Computed values

Compound, Space group, Case, Theory, Remark, Result
2H-AlN, -, "nitrogen–aluminum divacancy (VN–VAl), charge -1, spin 1/2, about Cs symmetry, nucleus: Al with 4 N at 1.85 to 1.91 Å, 3.03 Å from the atom with the most spin, mean of 2 alike", HSE06, -, ²⁷Al nuclear quadrupole coupling constant (NQCC) -3.40 MHz; asymmetry of the EFG tensor 0.75; Voronoi spin population of the atom 0.005 electrons; l = 0 projected spin population in the atom's PAW sphere 0.001 electrons; p contribution to the site's PAW-sphere spin magnetisation 0.002 electrons; d contribution to the site's PAW-sphere spin magnetisation 0.001 electrons
α-Al2O3, "R-3c, No. 167", "H–F defect pair (H_i–F_O), charge -1, spin 1/2, about C1 symmetry, nucleus: Al with 5 O at 1.85 to 2.13 Å, with the most spin", PBEsol on HSE06 geometries, this charge is never the stable one, ²⁷Al nuclear quadrupole coupling constant (NQCC) -8.56 MHz; Voronoi spin population of the atom 0.247 electrons